Calculations on the gas-phase dissociative ionization e⁻ + Ta(NEt)Cl3 → Ta(NEt)Cl2⁺ + Cl + 2 e⁻ with r2SCAN-D4//ωB97X-D3(BJ) (remark: not checked against measurements) yield a thermochemical threshold energy at 0 K of 12.67 eV. With CCSD(T)//ωB97X-D3(BJ), we obtain for the gas-phase dissociative ionization e⁻ + ZnH(OiPr) → ZnH + OiPr⁺ (rearranged) + 2 e⁻ (remark: not checked against measurements) a thermochemical threshold energy at 0 K of 9.72 eV. Calculations on the reaction CH2I2(g) + e⁻ → CH2I⁺(g) + I⁻(g) + e⁻ with ωB97M-V//ωB97X-D3(BJ) (remark: not checked against measurements) yield a thermochemical threshold energy at 0 K of 7.52 eV. With B2GP-PLYP-D3(BJ)//ωB97X-D3(BJ), we obtain for the gas-phase dissociative electron attachment e⁻ + InH2Ph → InHPh⁻ + H (remark: not checked against measurements) a thermochemical threshold energy at 0 K of 1.39 eV. With PBE0-D3(BJ)//ωB97X-D3(BJ), we obtain for the gas-phase dissociative ionization e⁻ + PhCN → Ph + CN⁺ + 2 e⁻ (parent molecule: benzonitrile) a thermochemical threshold energy at 0 K of 19.79 eV. With PBE0-D3(BJ)//ωB97X-D3(BJ), we obtain for the gas-phase electron-impact dissociative ionization e + BHI → BH⁺ + I + 2e (remark: not checked against measurements) a thermochemical threshold energy at 0 K of 12.73 eV. With r2SCAN-D4//ωB97X-D3(BJ), we obtain for gas-phase formation of a rearranged NSi2H6⁺ ion via e⁻ + HfCl3(NSi2H6) → HfCl3 + NSi2H6⁺ + 2e⁻ (remark: not checked against measurements) a thermochemical threshold energy at 0 K of 10.82 eV. Calculations on gas-phase MoO2(NH2)⁺ production via e⁻ + MoO2(NH2)2 → MoO2(NH2)⁺ + NH2 + 2e⁻ with r2SCAN-D4//ωB97X-D3(BJ) (remark: not checked against measurements) yield a thermochemical threshold energy at 0 K of 12.17 eV. Calculations on the reaction AlFI(g) + e⁻ → AlI⁺(g) + F⁻(g) + e⁻ with ωB97M-V//ωB97X-D3(BJ) (remark: not checked against measurements) yield a thermochemical threshold energy at 0 K of 9.97 eV. With PBE0-D3(BJ)//ωB97X-D3(BJ), we obtain for the gas-phase dissociative ionization e⁻ + Ti(OMe)4(OH2) → Ti(OMe)3(OH2)⁺ + OCH3 + 2 e⁻ (remark: not checked against measurements) a thermochemical threshold energy at 0 K of 9.01 eV. Calculations on the gas-phase dissociative ionization e⁻ + Ni(CNMe) → Ni⁺ + CNMe + 2 e⁻ (CNMe: methyl isocyanide) with PBE0-D3(BJ)//ωB97X-D3(BJ) (remark: not checked against measurements) yield a thermochemical threshold energy at 0 K of 9.15 eV. Calculations on the gas-phase dissociative electron attachment e⁻ + BiOF → BiF + O⁻ with r2SCAN-D4//ωB97X-D3(BJ) (remark: not checked against measurements) yield a thermochemical threshold energy at 0 K of 2.18 eV. Calculations on the gas-phase dissociative ionization e⁻ + NiCl2(OMe2) → NiCl(OMe2)⁺ + Cl + 2 e⁻ with r2SCAN-D4//ωB97X-D3(BJ) (remark: not checked against measurements) yield a thermochemical threshold energy at 0 K of 11.00 eV. With B2GP-PLYP-D3(BJ)//ωB97X-D3(BJ), we obtain for the gas-phase dissociative ionization e⁻ + BMe2(OH2) → BMe2⁺ + H2O + 2 e⁻ (remark: not checked against measurements) a thermochemical threshold energy at 0 K of 6.14 eV. Calculations on the gas-phase ion-pair formation e⁻ + YH(OEt)2 → Y(OEt)2⁺ + H⁻ + e⁻ with ωB97M-V//ωB97X-D3(BJ) (remark: not checked against measurements) yield a thermochemical threshold energy at 0 K of 7.60 eV. With r2SCAN-D4//ωB97X-D3(BJ), we obtain for the gas-phase ion-pair formation e⁻ + Zn(OiPr)2 → Zn(OiPr)⁻ + OiPr⁺ (rearranged) + e⁻ (remark: not checked against measurements) a thermochemical threshold energy at 0 K of 7.55 eV. With PBE0-D3(BJ)//ωB97X-D3(BJ), we obtain for the formation of the loosely bound complex Ga(NH3)⁻ and a free Cl atom by DEA to GaCl(NH3) in the gas phase (remark: not checked against measurements) a thermochemical threshold energy at 0 K of 4.59 eV. With PBE0-D3(BJ)//ωB97X-D3(BJ), we obtain for the gas-phase DEA pathway of Os(OH)3 with Os(OH)2⁻ as the ionic fragment and OH as the neutral fragment (remark: not checked against measurements) a thermochemical threshold energy at 0 K of 2.05 eV. Calculations on the reaction AlCl(OH)(g) + e⁻ → Al(OH)⁺(g) + Cl⁻(g) + e⁻ with r2SCAN-D4//ωB97X-D3(BJ) (remark: not checked against measurements) yield a thermochemical threshold energy at 0 K of 8.46 eV. Calculations on the gas-phase dissociative ionization e⁻ + GeCl3(OH) → GeCl2(OH)⁺ + Cl + 2 e⁻ with ωB97M-V//ωB97X-D3(BJ) (remark: not checked against measurements) yield a thermochemical threshold energy at 0 K of 12.10 eV. With ωB97M-V//ωB97X-D3(BJ), we obtain for the gas-phase dissociative ionization e⁻ + WO2Et2 → WO2Et + C2H5⁺ + 2 e⁻ (remark: not checked against measurements) a thermochemical threshold energy at 0 K of 11.18 eV. Calculations on the gas-phase dissociative ionization e⁻ + AlH2(NEtMe2) → AlH2⁺ + NEtMe2 + 2 e⁻ with r2SCAN-D4//ωB97X-D3(BJ) (remark: not checked against measurements) yield a thermochemical threshold energy at 0 K of 8.51 eV. With CCSD(T)//ωB97X-D3(BJ), we obtain for the electron-induced loss of a singly charged hydrogen cation from gas-phase InH(NH3) leaving neutral In(NH3) and 2 free electrons (remark: not checked against measurements) a thermochemical threshold energy at 0 K of 16.17 eV. Calculations on the gas-phase dissociative ionization e⁻ + Zn(OH)(acac) → Zn(OH)⁺ + acac + 2 e⁻ (acac: acetylacetonato) with PBE0-D3(BJ)//ωB97X-D3(BJ) (remark: not checked against measurements) yield a thermochemical threshold energy at 0 K of 12.71 eV.